First-principles data

When the substitutionally Ga-doped Σ9 (221)[1-10] symmetric tilt boundary in fcc Al (1 Ga per 0.48 nm² of GB, tension ⊥ GB, 0 K, fixed lateral cell, 80-site bicrystal, min. lateral size 5.6 Å, GB–GB distance 14 Å, ε = 0 at the clean bicrystal's length) is calculated with DFT (r2SCAN) (remark: a rearranged structure's, as it gave way in part first, so it may depend much on the loading steps), the Al–Al separation of the most stretched neighbour pair at the critical strain (peak stress) is 4.22 Å, the maximum cavity radius at peak stress, measured to the closest nucleus is 2.4 Å and the maximum interatomic lateral slip at the point of maximum stress is 0.6 Å.